{"formula": "amorphous InGaZnO₄ generated with a cooling rate of 270 K/ps", "case": "metal atom (of those within 4 Å) whose 1s level changes most at an O vacancy (charge +2)", "xc": "LAK on r²SCAN geometries", "remark": "such values missed their lab check; a learned potential made the glass; some sites include a lasting rearrangement of the glass", "average absolute value of e²qQ/h (C_Q) for ⁶⁷Zn at 12 such sites occupied by zinc [MHz]": 39.2, "minimum magnitude of the ⁶⁷Zn quadrupolar coupling constant C_Q over 12 sites where that atom is Zn [MHz]": 15.3, "⁶⁷Zn NMR quadrupolar coupling magnitude abs(C_Q), highest of 12 Zn sites [MHz]": 60.7, "⁶⁷Zn C_Q magnitude std. dev. (1σ, 12 Zn sites) [MHz]": 14.3, "average of abs(C_Q) for zinc-67 over the 7 sites where it is bound to 4 O [MHz]": 30.0}
{"formula": "N_O with added F near the a-SiO₂/a-InGaZnO₄ interface", "case": "depth in a-InGaZnO₄ = 3.0 Å, relative to interface 1", "xc": "TASK", "remark": "one site in one model; the glass itself may hold the carrier; includes a wider rearrangement of the stack; an unsure charge correction; its depth differs with its charge; the same calculation in HSE06 missed its lab check", "(+4/-2) charge transition level above the VBM of amorphous InGaZnO₄ [eV]": 1.68}
{"formula": "polar orthorhombic Hf₀.₅Zr₀.₅O₂ (space group Pca2_1) with 6.25% of the cations replaced by Ba and 6.25% by W", "case": "0 GPa, Hf₁₄Zr₁₄Ba₂W₂O₆₄ quasirandom supercell, single configuration, single domain, 1-axis on the long axis, 3-axis on the polarization vector as defined from cubic fluorite", "xc": "HSE06 hybrid DFT", "remark": "not checked against measurements", "piezoelectric constant e33 [C/m2]": -2.14, "piezoelectric constant e31 [C/m2]": -3.74, "piezoelectric constant e32 [C/m2]": -2.12, "piezoelectric constant e15 [C/m2]": -0.61, "piezoelectric constant e24 [C/m2]": 0.47}
{"formula": "SiHCl₃* dissociation into SiHCl₂* and Cl* on the Si-terminated (112) surface of tetragonal MoSi₂ with 6.5 preadsorbed Br atoms per nm²", "case": "cell cross-section 1.24 nm^2", "xc": "harmonic transition-state theory on RPBE//rev-vdW-DF2", "remark": "the surface itself rearranges; the layer rearranges into a higher form than its reference, and a lower one may exist; the layer has a lower arrangement that the search missed; the barrier may be too high, as the path starts above the reactants' lowest state; counts from the reactant's rearranged layer; the top may be too high, as its layer is in a higher form than the reactant's", "log10(k_rev/s⁻¹) at 300 °C, per site at unit coverages": -3.7}
{"formula": "a-InZnO (In:Zn = 1:3)", "case": "O atom (bonded to 1 In and 3 Zn; 3.09 Å from the defect) at two interstitial H from a split H2 (charge 0; as one H on metal and a hydroxyl; the metals nearest to either H are Zn at 1.6 Å, Zn at 1.7 Å, Zn at 2.5 Å, Zn at 2.5 Å and In at 2.7 Å)", "xc": "r2SCAN meta-GGA", "remark": "such values missed their lab check; a learned potential made the glass; includes a lasting rearrangement of the glass", "nuclear quadrupole coupling constant C_Q of ¹⁷O [MHz]": -2.13, "EFG asymmetry parameter η": 0.41}
{"formula": "(001)-oriented polar orthorhombic Hf₀.₅Zr₀.₅O₂ (space group Pca2_1) between short-circuited (110)-oriented tungsten electrodes", "case": "8 cation planes thick, ordered alloy, bcc W strained to fit the film, single domain, polarization counted from cubic fluorite, with Ge in place of all the outermost cations at its top interface, polarized toward the top interface, at the interface that the polarization points toward", "xc": "r²SCAN+rVV10", "remark": "not checked against measurements; an interface reacted", "density of atomic contacts across the interface between film-side O and electrode-side W [per nm²]": 16.4, "d_min(O_film–W_electrode) [Å]": 2.02, "average O(film)–W(electrode) contact distance [Å]": 2.13, "density of atomic contacts across the interface between film-side Ge and electrode-side W [per nm²]": 20.2, "d_min(Ge_film–W_electrode) [Å]": 2.48, "average Ge(film)–W(electrode) contact distance [Å]": 2.91}
{"formula": "diamond (C)", "case": "point defect S_C, charge -1, spin 1/2, about C2v symmetry, nucleus: C with 3 C at 1.44 to 1.54 Å and 1 S at 1.71 Å, 1.71 Å from the atom with the most spin, mean of 2 alike", "xc": "r²SCAN on HSE06 geometries", "remark": "probably depends on the cell's size", "atomic spin population (Voronoi partitioning) [electrons]": 0.024}
{"formula": "cleavage of Ge–O in Ge(GeH₃)₂(OH)–OGeH₃ by HCl (aq.), native Ge oxide cluster model", "case": "3 extra explicit H2O, [preassociated etchant] = 1 M, associative mechanism", "xc": "ωB97M-V/SMD//B3LYP-D4", "remark": "this method missed its lab check", "gas-phase electronic energy term in the Gibbs free energy barrier ΔG‡ at 25 °C [kJ/mol]": -86.0, "solvation contribution to the Gibbs free energy of activation (implicit solvent, 25 °C) [kJ/mol]": 47.4, "zero-point component ΔE_ZPE of the Gibbs activation energy at 25 °C [kJ/mol]": 2.5, "thermal enthalpy component of the free energy barrier at 25 °C [kJ/mol]": 1.3, "ΔG‡ − ΔH‡ at 25 °C (entropic term, −TΔS‡) [kJ/mol]": 52.8}
{"formula": "P_Si in the vicinity of the SiO₂/Si₃N₄ heterointerface", "case": "0.9 Å into the amorphous SiO2 from interface 2, at a site bonded to 1 N + 3 O, Fermi level at the VBM of amorphous Si3N4, against black P and Si", "xc": "HISS", "remark": "one site in one model; not checked against measurements", "defect formation energy E_f for q = +1 [eV]": 0.66, "defect formation energy E_f for q = 0 [eV]": 3.87, "defect formation energy E_f for q = -1 [eV]": 6.72}
{"formula": "beta-Si3N4", "sg": "P63/m", "case": "B on Si's site next to a vacancy of N, on the N site with 3 Si neighbours at a mean 1.73 Å, net spin 0 μB at charge 0 and 1 μB at charge -1", "xc": "HSE06 hybrid DFT", "remark": "one charge is never the lowest (negative U); such barriers missed their lab check, and real ones can be far lower", "non-radiative electron-capture barrier by Marcus theory, starting from charge state 0 [eV]": 0.00}
{"formula": "reaction AlH(iPr-amd)* → Al(iPr-amd)* + H* on Al-terminated NiAl(100)", "case": "iPr-amd: N,N'-diisopropylacetamidinate", "xc": "r²SCAN+rVV10//rev-vdW-DF2", "remark": "the same calculation in rev-vdW-DF2 missed its lab check", "forward barrier Ea,fwd, referenced to the adsorbed reactant [eV]": 1.29}
{"formula": "(100) HfF₄ surface", "case": "ligand transfer F* + In(CH3)3 → CH3* + InF(CH3)2, which hands CH3 to a top Hf atom (originally bonded to 6 F), 1.52 nm^2 surface supercell", "xc": "rev-vdW-DF2//r²SCAN+rVV10", "remark": "not checked against measurements", "adsorption energy before reaction (negative if bound) [eV]": -0.77, "ΔEr from isolated reactants to desorbed products [eV]": 0.96, "final-state energy before desorption, relative to the separated reactants [eV]": -0.79, "E_des of the gaseous product [eV]": 1.76}
{"formula": "(Sc, Li)-codoped rock-salt MgO (2 Sc and 2 Li replacing Mg, 16 formula units)", "case": "stress-free C2/m structure, most stable ordering found, pseudocubic frame with a ≤ b ≤ c", "xc": "PBEsol on r²SCAN+rVV10 geometries", "remark": "this method missed its lab check", "electronic dielectric constant along a": 3.47, "clamped-ion permittivity along the b axis": 3.44, "clamped-ion dielectric constant in the c direction": 3.44}
{"formula": "4H-SiC", "case": "(N_C + Be_Si) complex, lowest-energy structure taken separately for each charge", "xc": "DD-r²SCAN", "remark": "not checked against measurements", "transition level ε(1−/0) measured from the VBM [eV]": 0.71, "pressure coefficient of ε(0/-1) − EV [meV/GPa]": -2, "pressure coefficient of the energy separation from the (0/-1) level up to the CBM [meV/GPa]": 5}
{"formula": "interstitial Pt in amorphous Si₂N₂O", "case": "charge 0 e, most stable site in each amorphous cell, cell-averaged", "xc": "DD-PBE0 on r²SCAN geometries", "remark": "not checked against measurements; a learned potential made the glass; the guest binds to a flaw of the glass in some cells", "E_sol (ref. free Pt atom) [eV]": -3.47}
{"formula": "(111)-oriented silicon in which every top surface atom carries one H atom", "case": "etch step (*Si)3SiH + NF2(g) → (*Si)3Si• + NHF2(g) (NF2• taking H), supercell cross-section 1.15 nm²", "xc": "r²SCAN+rVV10", "N-H distance at the transition state (a bond that the reaction forms) [Å]": 1.37, "scissile Si–H bond length in the transition structure [Å]": 1.70, "transition-state imaginary frequency ν‡ (lower limit) [cm^-1]": 1329}
{"formula": "amorphous In-Ga oxide (In:Ga = 3:1)", "case": "O atom (bonded to 3 In; 3.57 Å from the defect) at interstitial H (charge -1; as H on metal; nearest metals In at 1.8 Å, In at 2.3 Å, Ga at 2.4 Å, Ga at 2.6 Å and Ga at 2.9 Å)", "xc": "r2SCAN meta-GGA", "remark": "not checked against measurements; a learned potential made the glass; it may ionize in a larger cell; usually not the lowest form at this charge; without the cell's charged background, about 0.2 eV higher per unit of positive charge; with the core hole its sign may differ", "O 1s binding energy shift without final-state effects, relative to the O average in the defect-free film [eV]": -0.41, "O 1s binding energy shift without final-state effects, relative to the same atom in the absence of the defect [eV]": -0.05}
{"formula": "CoH(PF₃)₃ adsorbed on the (100) face of CoSi terminated by both cobalt and silicon and already bearing 15.4 silicon adatoms per square nanometer", "case": "cell cross-section 1.56 nm^2", "xc": "optB88-vdW//rev-vdW-DF2", "remark": "the same calculation in rev-vdW-DF2 missed its lab check on clean surfaces; the layer is metastable; the clean surface was searched harder than the layer", "adsorption energy penalty vs. the clean surface (positive = weaker binding) [eV]": 0.50}
{"formula": "AlF3", "case": "recoiling Al atom, α-AlF3 structure, bonded to 6 F, 176-atom cell at 0 K, kicked along [1 -0.14 -0.86 -0.18], 22° from pointing at a bonded neighbour, on a line that passes 0.5 Å from the F atom 4.1 Å ahead, one trajectory after a recoil of 56.3 eV", "xc": "HSE06 on r²SCAN geometries", "remark": "not checked against measurements", "excess energy of the relaxed damaged cell over the undamaged cell [eV]": 5.54}
{"formula": "individual Ir atom on the (100) surface of Pd", "xc": "transition-state theory on RPBE with PBEsol's prefactor", "remark": "the same calculation in r2SCAN+rVV10 missed its lab check on barriers; the slab's magnetism may be an artefact; the prefactor is assumed, and may be tenfold off", "surface exchange rate per path for the adatom at 25 °C [s⁻¹]": 3.4e+06, "surface exchange rate per path for the adatom at 100 °C [s⁻¹]": 5.2e+07, "surface exchange rate per path for the adatom at 250 °C [s⁻¹]": 1.2e+09, "surface exchange rate per path for the adatom at 400 °C [s⁻¹]": 6.4e+09}
{"formula": "adsorbed Fe4 cluster on an α-cristobalite SiO₂(101) slab with areal densities of 2.4 nm⁻² for OSi(CH3)3 and 2.4 nm⁻² for OH", "case": "unreacted adsorbed state", "xc": "HSE06+D3(BJ)//r²SCAN+rVV10", "remark": "the same calculation in r2SCAN+rVV10 missed its lab check; may include a change of the surface itself; an atom lies within the surface; a lower flat form between the capping groups may have been missed; rests on an intact structure that is metastable against reacting with the surface; the flat form isn't level", "energy change on going from the flat-lying to the heaped or upright form [eV]": -1.01}
{"formula": "pristine Pt(111)", "case": "N atom (bonded to 2 C and Hf; one of 2 alike) of intact adsorbed Hf(NMe2)4, 0.94 nm⁻² coverage", "xc": "r²SCAN+rVV10", "bond length d(N-C) [Å]": 1.45, "bond length d(N-Hf) [Å]": 2.04, "Δz above the uppermost heavy atom of the adsorbate-free surface [Å]": 3.7}
{"formula": "polar orthorhombic (Pca21) ZrO2 with La on 6.25% of the cation sites and Ta on 6.25% of the cation sites", "case": "(001) film at 0% biaxial strain, one quasi-random Zr28La2Ta2O64 cell, uniform polarization reversal through the tetragonal structure", "xc": "r2SCAN meta-GGA", "remark": "the same calculation in r2SCAN+rVV10 missed its lab check; real films switch at far lower fields", "intrinsic coercive field from the maximum slope of the switching path, forward [MV/cm]": 9.2, "Ec,int from the path's maximum slope, backward direction [MV/cm]": 6.5}
{"formula": "monoclinic ZrO₂", "sg": "P2₁/c, monoclinic", "case": "(La_Zr + Cl_O) complex, charge +1, spin 1/2, on the O site with 3 Zr at a mean 2.09 Å, about C1 symmetry, nucleus: Cl with 2 O at 2.35 to 2.68 Å, 3 Zr at 2.49 to 2.97 Å and 1 La at 2.84 Å, part of the defect, 2.35 Å from the atom with the most spin", "xc": "HSE06 hybrid DFT", "remark": "this charge is never the stable one; the isotropic part lacks core polarization; in a test radical the isotropic part was over 25% off the all-electron value", "isotropic hyperfine parameter A_iso of chlorine-35 [MHz]": 70.9, "³⁵Cl dipolar hyperfine constant T (A∥ = a_iso + 2T) [MHz]": 28.0}